Simulation summary

K$_{4}$ZnPAs [R3m] by MACE-MPA-0 (machine-learned potential) (remark: without LO-TO splitting) → highest Γ-point phonon frequency 381 cm^-1